Computed values

formula & space group & system & method & result \\
\hline
Sn$_2$Cd$_2$SeTe$_3$ & Cmmm, No. 65 & on the lattice of Sn2Ge2SeTe3 & PBEsol & density of states within about 0.2 eV of the Fermi energy 0.237 states/eV per atom \\
Ba$_2$Si$_3$O$_8$ & P2$_1$, No. 4 & +0.75% biaxial strain in the (001) plane & HSEsol+SOC & electron effective mass m* 0.46 m₀ \\
C$_{34}$H$_{24}$Se$_2$ & C2/c, No. 15 & - & rVV10 & formation energy per atom -0.03 eV/atom \\
LiAlSnPbO$_6$ & R3, No. 146 & - & LDA & formation energy per atom -2.20 eV/atom \\
In$_6$AlP$_5$Sb$_2$ & R3m, No. 160 & -1.2% biaxial strain in the (0001) plane & MS-B86bl & strain energy 3.202 meV/atom; average of the two in-plane principal stresses (tension taken as positive) -1.511 GPa \\
Pb$_3$CdS$_2$Se$_2$ & R3m, No. 160 & -1.5% biaxial strain in the (11-20) plane & HSE06 & calculated smallest direct gap 0.980 eV; strain energy 3.239 meV/atom; average of the two in-plane principal stresses (tension taken as positive) -1.306 GPa \\
Si$_2$H$_2$Cl$_4$ & P2$_1$/c, No. 14 & - & EV93 & electron effective mass m* 2.04 m₀ \\
TiCo6Ge6 & P6/mmm & - & r2SCAN & cell volume per atom 12.6 Å^3/atom \\